Simulation summary

We ran rev-vdW-DF2 on an ordered monolayer of the phosphonic acid C18H39O3P (R-PO(OH)2 → RPO3H* + ½ H2, R = octadecyl) on bare Cu(111) (5.21 molecules per nm², 2 per cell) (remark: this kind of calculation missed its lab check; such changes were mostly too negative) and found that its work function shift relative to the uncoated surface is -1.07 eV.